bare r-TiO2(110) (rutile phase), Mo atom (in ClMoO2; bonded to 2 O and Cl, and to O of the surface) of reacted MoO2Cl2 (split into ClMoO2 (on O and Ti) and Cl (on Ti)), adsorbate coverage of 0.87 per nm²; r²SCAN ΔSCF on r²SCAN+rVV10 geometries (remark: not checked against measurements; other products may be lower; less sure for a transition metal in a compound); initial-state effect on the Mo 3d5/2 XPS shift from Mo bound to 2 O and 2 Cl in the free MoO2Cl2 molecule 0.48 eV